{"formula": "IrF6* + B* → IrF5* + BF* step on the (100) surface of Ir", "xc": "optB88-vdW//rev-vdW-DF2", "remark": "the same calculation in rev-vdW-DF2 missed its lab check", "activation barrier from reactants adsorbed at infinite separation [eV]": 0.65}
{"formula": "reaction RhCl3* + Si* → RhCl2* + SiCl* on Rh(111) precovered with 9.9 Si per nm²", "case": "1.01 nm² cell", "xc": "r²SCAN+rVV10//rev-vdW-DF2", "remark": "the same calculation in rev-vdW-DF2 missed its lab check on clean surfaces' barriers; a bond is so stretched that an adsorbate may be little more than its pieces; it may split as it lands; the slab's lower magnetic state isn't used", "activation barrier from reactants adsorbed at infinite separation [eV]": 0.57}
{"formula": "the reaction MoCl5* + Si* → MoCl4* + SiCl* on Mo/Si-terminated tetragonal MoSi2(110)", "xc": "optB88-vdW//rev-vdW-DF2", "remark": "the same calculation in rev-vdW-DF2 missed its lab check", "activation barrier from reactants adsorbed at infinite separation [eV]": 0.71}